Relaxed structures from a DFT study of W on Si's site at the perfect screw dislocation in Si (Fd-3m)

They can include metastable forms and reference structures, such as a clean host or a free molecule. Learned potentials proposed many of the starting structures, and made any amorphous part.

The defect in the dipole's cell (Si575W, net moment 2 μB), relaxed in r2SCAN:
576
Lattice="20.3435 -18.8596 1.9249 19.8426 18.8596 -1.9245 0 0 15.3992" pbc="T T T"
Si 28.894 9.82 -0.961
Si 13.284 8.966 -0.687
Si 26.659 9.082 -0.724
Si 13.281 6.61 -0.62
Si 24.411 13.013 -0.574
Si 17.767 5.878 -0.451
Si 24.441 5.929 -0.51
Si 19.974 9.042 -0.486
Si 15.502 9.776 -0.55
Si 22.195 9.847 -0.527
Si 15.499 12.136 -0.526
Si 22.188 12.206 -0.484
Si 24.477 3.574 -0.354
Si 19.985 6.685 -0.436
Si 17.718 12.938 -0.448
Si 28.931 2.675 -0.262
Si 22.258 2.765 -0.275
Si 17.801 3.524 -0.307
Si 17.695 15.294 -0.327
Si 19.908 16.107 -0.301
Si 19.845 18.459 -0.063
Si 15.739 0.365 -0.021
Si 22.295 0.411 -0.041
Si 39.051 0.388 -0.007
Si 13.574 -0.451 0.052
Si 26.647 -0.409 0.067
Si 5.596 0.442 0.074
Si 32.002 2.805 0.127
Si 34.359 3.475 0.276
Si 24.635 -3.52 0.411
Si 13.506 -2.81 0.359
Si 28.777 0.419 0.415
Si 5.486 2.787 0.351
Si 11.32 -3.7 0.641
Si 26.855 -2.729 0.563
Si 7.719 3.509 0.605
Si 11.307 -6.019 0.713
Si 7.711 5.883 0.702
Si 29.14 -6.671 0.844
Si 30.003 6.662 0.836
Si 29.142 -9.036 0.921
Si 30.012 9.023 0.916
Si 9.055 -6.682 1.04
Si 9.925 9.016 0.974
Si 9.926 6.652 1.052
Si 31.355 -5.899 1.184
Si 27.756 6.004 1.195
Si 12.161 9.762 1.193
Si 25.546 9.855 1.248
Si 31.341 -3.523 1.275
Si 25.544 12.219 1.302
Si 6.764 -2.662 1.373
Si 12.211 2.679 1.353
Si 27.644 3.689 1.401
Si 14.413 5.845 1.352
Si 16.635 6.647 1.448
Si 23.325 6.709 1.425
Si 16.626 9.003 1.391
Si 23.319 9.067 1.382
Si 18.847 9.808 1.436
Si 14.371 12.932 1.377
Si 4.545 -3.483 1.495
Si 33.558 -2.756 1.493
Si 14.433 3.487 1.501
Si 21.106 5.904 1.498
Si 18.837 12.164 1.471
Si 21.055 12.97 1.463
Si 10.289 -0.548 1.602
Si 25.496 2.773 1.617
Si 21.14 3.548 1.639
Si 21.027 15.324 1.595
Si 33.431 -0.394 1.74
Si 18.926 2.736 1.653
Si 23.321 -0.395 1.948
Si 2.193 0.418 1.895
Si 12.408 0.355 1.886
Si 18.992 0.385 1.919
Si 25.484 0.413 1.894
Si 35.67 0.375 1.872
Si 16.785 -0.432 1.962
Si 6.678 -0.337 2.02
Si 19.151 -16.12 2.163
Si 21.364 -15.306 2.191
Si 21.271 -3.548 2.219
Si 16.831 -2.786 2.189
Si 35.553 2.721 2.163
Si 21.343 -12.952 2.322
Si 19.081 -6.706 2.337
Si 14.619 -3.592 2.289
Si 23.481 -2.737 2.271
Si 4.359 3.575 2.277
Si 14.636 -13.031 2.432
Si 16.864 -12.226 2.352
Si 23.562 -12.15 2.402
Si 16.863 -9.868 2.412
Si 23.561 -9.793 2.439
Si 19.086 -9.063 2.374
Si 14.628 -5.949 2.415
Si 21.299 -5.902 2.352
Si 25.785 -6.634 2.521
Si 10.156 -2.772 2.509
Si 31.115 3.481 2.45
Si 12.405 -9.101 2.61
Si 25.782 -8.988 2.58
Si 12.413 -6.75 2.623
Si 28.034 -3.505 2.604
Si 28.023 -5.871 2.712
Si 8.819 2.869 2.652
Si 31.128 5.839 2.687
Si 28.777 0.545 2.899
Si 8.712 0.563 2.927
Si 28.889 9.828 2.899
Si 7.935 -5.865 3.033
Si 11.062 5.85 3.046
Si 32.505 -6.746 3.106
Si 7.947 -3.496 3.15
Si 30.243 -2.776 3.23
Si 28.905 2.861 3.159
Si 11.068 3.483 3.185
Si 13.287 6.635 3.236
Si 26.654 6.722 3.177
Si 13.278 8.998 3.168
Si 26.659 9.079 3.155
Si 15.503 9.787 3.295
Si 22.193 9.84 3.322
Si 15.493 12.145 3.314
Si 24.408 13.002 3.265
Si 34.695 -3.563 3.412
Si 17.76 5.87 3.397
Si 24.433 5.934 3.354
Si 19.98 6.678 3.412
Si 19.971 9.035 3.361
Si 22.186 12.198 3.363
Si 17.713 12.946 3.399
Si 36.913 -2.773 3.53
Si 3.394 -2.716 3.475
Si 15.574 2.699 3.484
Si 17.792 3.514 3.542
Si 24.423 3.58 3.53
Si 17.689 15.303 3.519
Si 19.902 16.111 3.549
Si 22.226 2.764 3.605
Si 36.859 -0.418 3.746
Si 3.242 -0.376 3.808
Si 26.746 -0.358 3.77
Si 15.611 0.356 3.837
Si 32.485 0.368 3.82
Si 39.069 0.39 3.809
Si 19.829 18.462 3.804
Si 13.385 -0.459 3.933
Si 20.097 -0.406 3.877
Si 5.408 0.437 3.89
Si 22.285 0.412 3.861
Si 22.491 -16.092 4.087
Si 17.963 -15.344 4.086
Si 17.947 -3.573 4.13
Si 20.158 -2.759 4.114
Si 13.491 -2.805 4.207
Si 30.384 -0.562 4.167
Si 5.477 2.796 4.199
Si 34.496 3.487 4.199
Si 17.99 -12.99 4.255
Si 24.685 -12.932 4.329
Si 20.215 -12.185 4.254
Si 20.211 -9.827 4.301
Si 22.435 -9.024 4.348
Si 15.749 -6.732 4.328
Si 22.43 -6.665 4.302
Si 17.967 -5.928 4.256
Si 24.628 -3.499 4.258
Si 32.271 2.693 4.305
Si 13.519 -12.252 4.411
Si 15.748 -9.089 4.354
Si 24.653 -5.86 4.402
Si 26.847 -2.684 4.385
Si 26.909 -12.152 4.505
Si 13.529 -9.898 4.489
Si 26.909 -9.798 4.521
Si 11.265 -5.904 4.549
Si 11.259 -3.528 4.455
Si 7.661 3.685 4.491
Si 7.67 6.003 4.568
Si 29.146 -6.69 4.7
Si 30.016 6.654 4.687
Si 29.138 -9.047 4.77
Si 9.93 9.023 4.825
Si 30.017 9.016 4.762
Si 9.049 -6.668 4.899
Si 9.923 6.665 4.898
Si 31.398 -6.025 5.02
Si 31.409 -3.706 5.093
Si 27.803 5.89 5.052
Si 12.159 9.774 5.071
Si 25.53 9.877 5.099
Si 6.773 -2.695 5.194
Si 12.224 2.65 5.233
Si 27.808 3.516 5.195
Si 14.413 5.833 5.2
Si 16.626 9.005 5.238
Si 23.312 9.07 5.237
Si 25.53 12.231 5.157
Si 14.383 12.909 5.24
Si 4.55 -3.501 5.332
Si 16.635 6.644 5.298
Si 23.315 6.713 5.281
Si 18.849 9.808 5.284
Si 18.84 12.167 5.316
Si 21.061 12.974 5.31
Si 33.593 -2.807 5.356
Si 8.693 0.532 5.449
Si 25.582 2.785 5.437
Si 14.446 3.471 5.357
Si 21.098 5.909 5.351
Si 21.035 15.332 5.439
Si 18.91 2.738 5.51
Si 21.118 3.554 5.506
Si 33.664 -0.447 5.645
Si 6.573 -0.371 5.725
Si 18.969 0.385 5.749
Si 25.678 0.439 5.708
Si 35.829 0.363 5.739
Si 16.78 -0.434 5.768
Si 23.457 -0.378 5.79
Si 2.194 0.417 5.788
Si 12.307 0.324 5.88
Si 19.126 -16.119 5.976
Si 21.35 -15.314 6.019
Si 16.824 -2.785 6.031
Si 14.614 -3.595 6.135
Si 21.285 -3.533 6.073
Si 23.501 -2.721 6.13
Si 35.666 2.703 6.053
Si 4.354 3.574 6.123
Si 21.345 -12.959 6.166
Si 16.872 -12.214 6.207
Si 23.566 -12.157 6.25
Si 19.093 -9.053 6.227
Si 19.088 -6.697 6.191
Si 21.308 -5.89 6.204
Si 14.649 -13.017 6.298
Si 16.871 -9.857 6.265
Si 23.56 -9.801 6.286
Si 14.629 -5.95 6.257
Si 12.405 -9.091 6.435
Si 25.788 -9.02 6.422
Si 12.406 -6.734 6.426
Si 25.783 -6.658 6.363
Si 28.007 -3.508 6.422
Si 8.825 2.754 6.359
Si 31.128 3.482 6.399
Si 10.166 -2.882 6.501
Si 31.137 5.851 6.548
Si 28.008 -5.874 6.553
Si 30.368 -0.584 6.678
Si 28.893 9.817 6.744
Si 10.271 -0.577 6.778
Si 7.918 -5.861 6.892
Si 30.257 -2.892 6.938
Si 11.044 5.845 6.889
Si 32.503 -6.731 7.005
Si 7.917 -3.495 7.029
Si 11.033 3.477 7.007
Si 26.657 6.73 6.977
Si 13.285 8.964 7.013
Si 26.659 9.08 6.976
Si 28.939 2.77 7.127
Si 13.282 6.609 7.079
Si 15.504 9.774 7.149
Si 24.409 13.017 7.124
Si 24.445 5.93 7.194
Si 19.973 9.043 7.215
Si 22.195 9.847 7.177
Si 15.502 12.131 7.174
Si 22.186 12.207 7.217
Si 34.713 -3.6 7.274
Si 3.411 -2.716 7.316
Si 17.767 5.88 7.252
Si 19.985 6.685 7.268
Si 17.721 12.935 7.251
Si 36.921 -2.786 7.393
Si 15.594 2.708 7.35
Si 22.26 2.769 7.443
Si 17.807 3.526 7.408
Si 24.475 3.577 7.361
Si 17.699 15.29 7.374
Si 19.91 16.106 7.398
Si 32.415 0.315 7.53
Si 36.882 -0.436 7.649
Si 19.85 18.458 7.638
Si 3.368 -0.372 7.666
Si 20.085 -0.402 7.704
Si 26.675 -0.37 7.743
Si 15.74 0.366 7.683
Si 22.292 0.415 7.665
Si 39.069 0.386 7.685
Si 13.574 -0.451 7.753
Si 5.594 0.443 7.771
Si 22.482 -16.089 7.931
Si 18.034 -15.338 7.951
Si 17.943 -3.564 7.977
Si 20.155 -2.753 7.96
Si 28.796 0.542 8.012
Si 5.481 2.787 8.045
Si 34.542 3.473 8.048
Si 18.008 -12.984 8.103
Si 20.227 -12.179 8.1
Si 20.219 -9.824 8.149
Si 17.964 -5.92 8.106
Si 24.645 -3.506 8.108
Si 13.506 -2.81 8.06
Si 24.687 -12.93 8.187
Si 15.75 -9.081 8.206
Si 22.441 -9.021 8.196
Si 15.745 -6.724 8.179
Si 22.435 -6.664 8.151
Si 24.659 -5.865 8.248
Si 32.331 2.639 8.161
Si 13.525 -12.23 8.27
Si 13.523 -9.866 8.338
Si 11.32 -3.7 8.341
Si 26.867 -2.698 8.254
Si 7.716 3.508 8.302
Si 26.903 -12.131 8.402
Si 26.906 -9.781 8.397
Si 11.308 -6.019 8.413
Si 7.709 5.882 8.401
Si 29.143 -6.676 8.544
Si 30.029 6.672 8.548
Si 29.142 -9.039 8.62
Si 30.028 9.032 8.618
Si 9.056 -6.683 8.741
Si 9.924 9.014 8.673
Si 9.925 6.65 8.752
Si 31.359 -5.91 8.885
Si 27.778 6.021 8.889
Si 12.161 9.757 8.894
Si 25.545 9.863 8.943
Si 31.355 -3.537 8.977
Si 27.801 3.705 9.011
Si 25.543 12.225 8.999
Si 6.762 -2.661 9.072
Si 12.208 2.679 9.054
Si 14.412 5.846 9.053
Si 16.634 6.648 9.149
Si 23.332 6.707 9.129
Si 16.625 9.005 9.094
Si 23.322 9.067 9.086
Si 18.846 9.809 9.138
Si 14.379 12.91 9.088
Si 4.541 -3.48 9.194
Si 33.593 -2.827 9.2
Si 14.429 3.488 9.203
Si 21.114 5.905 9.202
Si 18.836 12.165 9.174
Si 21.054 12.971 9.165
Si 10.287 -0.547 9.3
Si 25.616 2.8 9.293
Si 21.026 15.325 9.298
Si 18.948 2.74 9.369
Si 21.172 3.55 9.365
Si 33.505 -0.493 9.454
Si 23.349 -0.378 9.644
Si 2.197 0.417 9.594
Si 12.407 0.355 9.586
Si 18.999 0.389 9.625
Si 25.517 0.438 9.581
Si 35.719 0.35 9.575
Si 16.79 -0.428 9.665
Si 6.675 -0.336 9.72
Si 19.175 -16.121 9.837
Si 21.379 -15.304 9.875
Si 21.282 -3.538 9.917
Si 16.836 -2.781 9.891
Si 35.715 2.698 9.892
Si 21.346 -12.949 10.019
Si 19.088 -6.699 10.037
Si 14.623 -3.586 9.99
Si 23.493 -2.722 9.969
Si 4.359 3.575 9.974
Si 14.661 -13.023 10.144
Si 16.883 -12.218 10.056
Si 23.564 -12.148 10.1
Si 16.875 -9.86 10.113
Si 23.563 -9.79 10.137
Si 19.096 -9.055 10.075
Si 14.634 -5.941 10.116
Si 21.307 -5.892 10.051
Si 25.789 -6.629 10.219
Si 10.155 -2.77 10.208
Si 12.418 -9.087 10.314
Si 25.783 -8.985 10.278
Si 12.419 -6.738 10.325
Si 28.042 -3.499 10.292
Si 31.25 3.484 10.271
Si 28.026 -5.867 10.407
Si 8.813 2.869 10.351
Si 31.169 5.854 10.399
Si 28.818 0.57 10.536
Si 8.71 0.563 10.626
Si 28.9 9.836 10.597
Si 7.935 -5.861 10.732
Si 11.059 5.849 10.746
Si 32.507 -6.753 10.808
Si 7.946 -3.493 10.849
Si 29.004 2.873 10.843
Si 26.665 9.1 10.847
Si 30.251 -2.775 10.92
Si 11.062 3.483 10.885
Si 13.284 6.635 10.936
Si 26.66 6.749 10.858
Si 13.277 8.997 10.87
Si 15.502 9.783 11.002
Si 22.193 9.841 11.021
Si 15.494 12.14 11.028
Si 24.408 13.003 10.965
Si 34.71 -3.594 11.133
Si 17.761 5.872 11.098
Si 24.456 5.935 11.055
Si 19.981 6.679 11.111
Si 19.971 9.036 11.062
Si 22.186 12.199 11.064
Si 17.713 12.943 11.105
Si 36.922 -2.786 11.238
Si 3.392 -2.715 11.177
Si 15.573 2.7 11.184
Si 17.791 3.515 11.242
Si 24.558 3.582 11.246
Si 17.689 15.299 11.231
Si 22.318 2.775 11.32
Si 19.901 16.11 11.256
Si 26.786 -0.338 11.447
Si 3.24 -0.375 11.511
Si 36.874 -0.433 11.465
Si 32.533 0.312 11.473
Si 15.611 0.358 11.537
Si 39.081 0.384 11.518
Si 19.828 18.46 11.517
Si 13.385 -0.457 11.633
Si 20.119 -0.396 11.577
Si 5.406 0.438 11.592
Si 22.314 0.422 11.562
Si 22.492 -16.092 11.784
Si 18.069 -15.342 11.794
Si 17.957 -3.565 11.83
Si 20.17 -2.749 11.814
Si 30.398 -0.551 11.827
Si 13.492 -2.801 11.908
Si 5.471 2.796 11.902
Si 34.625 3.486 11.866
Si 18.009 -12.987 11.959
Si 24.685 -12.932 12.028
Si 20.228 -12.178 11.956
Si 20.22 -9.821 12.002
Si 22.442 -9.017 12.048
Si 15.758 -6.723 12.028
Si 22.438 -6.657 12.001
Si 17.976 -5.92 11.956
Si 24.641 -3.486 11.953
Si 32.481 2.607 12.041
Si 13.551 -12.236 12.12
Si 15.761 -9.08 12.056
Si 24.661 -5.85 12.1
Si 26.862 -2.669 12.074
Si 26.908 -12.152 12.204
Si 13.544 -9.883 12.191
Si 26.909 -9.797 12.219
Si 11.268 -5.896 12.249
Si 11.26 -3.522 12.154
Si 7.657 3.685 12.191
Si 7.669 6.004 12.268
Si 29.144 -6.689 12.397
Si 30.056 6.666 12.406
Si 29.138 -9.047 12.468
Si 9.928 9.025 12.525
Si 30.035 9.032 12.458
Si 9.053 -6.661 12.598
Si 9.922 6.667 12.597
Si 31.397 -6.025 12.717
Si 27.82 5.965 12.731
Si 31.407 -3.707 12.789
Si 12.157 9.777 12.771
Si 25.531 9.878 12.796
Si 6.772 -2.693 12.894
Si 12.219 2.65 12.93
Si 28.003 3.616 12.922
Si 14.412 5.833 12.9
Si 16.626 9.003 12.941
Si 23.314 9.07 12.934
Si 25.531 12.232 12.856
Si 14.375 12.921 12.948
Si 4.55 -3.5 13.033
Si 21.102 5.909 13.047
Si 16.634 6.643 12.998
Si 23.319 6.712 12.975
Si 18.849 9.808 12.985
Si 18.841 12.166 13.019
Si 21.061 12.974 13.011
Si 33.591 -2.812 13.059
Si 8.693 0.533 13.148
Si 14.439 3.471 13.054
Si 21.037 15.331 13.142
Si 18.921 2.738 13.199
Si 25.737 2.791 13.195
Si 21.136 3.554 13.188
Si 33.649 -0.451 13.356
Si 6.572 -0.369 13.426
Si 18.975 0.387 13.444
Si 25.734 0.437 13.411
Si 35.816 0.366 13.44
Si 16.785 -0.432 13.465
Si 23.489 -0.361 13.49
Si 2.193 0.416 13.496
W 30.58 3.412 13.533
Si 12.305 0.325 13.579
Si 19.164 -16.126 13.703
Si 21.375 -15.316 13.733
Si 16.828 -2.782 13.729
Si 14.618 -3.59 13.834
Si 21.297 -3.524 13.771
Si 23.517 -2.71 13.827
Si 35.672 2.71 13.778
Si 4.355 3.574 13.833
Si 21.35 -12.959 13.87
Si 16.881 -12.213 13.911
Si 19.098 -9.049 13.928
Si 19.094 -6.692 13.891
Si 21.314 -5.883 13.904
Si 14.662 -13.023 14.007
Si 23.569 -12.157 13.951
Si 16.878 -9.856 13.967
Si 23.562 -9.801 13.987
Si 14.634 -5.944 13.956
Si 12.415 -9.076 14.133
Si 25.789 -9.02 14.122
Si 12.412 -6.723 14.126
Si 25.782 -6.659 14.062
Si 28.002 -3.509 14.117
Si 8.824 2.755 14.058
Si 10.165 -2.881 14.201
Si 28.005 -5.874 14.25
Si 31.102 5.728 14.273
Si 30.346 -0.587 14.36
Si 10.269 -0.576 14.479
Si 7.918 -5.859 14.59
Si 30.248 -2.892 14.628
Si 11.043 5.846 14.588
Si 32.499 -6.727 14.706
Si 7.917 -3.494 14.728
Si 11.033 3.478 14.707
Si 26.652 6.732 14.679
Si 34.698 -3.583 14.989
Si 3.413 -2.717 15.018
Si 15.589 2.707 15.041
Si 36.911 -2.778 15.098
Si 32.349 0.408 15.168
Si 3.37 -0.374 15.369
Si 20.086 -0.404 15.399
Si 36.858 -0.427 15.356
Si 22.485 -16.091 15.65
Si 18.041 -15.342 15.667
Si 17.942 -3.568 15.675
Si 20.155 -2.756 15.658
Si 18.008 -12.989 15.809
Si 20.226 -12.182 15.802
Si 17.96 -5.926 15.805
Si 24.687 -12.931 15.889
Si 20.218 -9.827 15.85
Si 15.737 -9.095 15.905
Si 22.438 -9.025 15.896
Si 15.739 -6.734 15.878
Si 22.431 -6.67 15.851
Si 24.653 -5.876 15.948
Si 13.48 -12.264 15.966
Si 13.506 -9.889 16.033
Si 26.903 -12.131 16.103
Si 26.906 -9.78 16.098
